DFT results

| compound | space group | system | theory | electron effective mass [electron masses] |
|---|---|---|---|---|
| Sr3Sc4O9 | R3 | on the lattice of Sr3Lu4O9 | r²SCAN | 0.70 |